DFT results

an adlayer of atomic H on Mo(321), 1.11 nm² cell
functional: rev-vdW-DF2
WF at 0.9 per nm²: 4.55 eV
average Bader charge per adsorbate at a coverage of 0.9 nm⁻²: -0.46 e
WF at 2.7 per nm²: 4.64 eV
average Bader charge per adsorbate at a coverage of 2.7 nm⁻²: -0.46 e
WF at 5.4 per nm²: 4.88 eV
average Bader charge per adsorbate at a coverage of 5.4 nm⁻²: -0.44 e